Computed values

Crystal; System; Functional; Remark; Reactive adsorption energy E_ads vs. gas-phase adsorbate (more negative = stronger binding) [eV]
atomic O adsorbed on α-cristobalite SiO2(101) with 4.9 single silanols per nm²; coverage 0.61 per nm², reacted: O2H (with OH from the surface, on Si); ωB97M-V//r2SCAN+rVV10; "the same calculation in r2SCAN+rVV10 missed its lab check; other products may be lower"; -1.76
CF2 on H-terminated Si(110), all top-layer Si dangling bonds capped by H; coverage 0.80 per nm², reacted: CHF2 (with H from the surface, on Si); r2SCAN+rVV10; "not checked against measurements; other products may be lower"; -2.66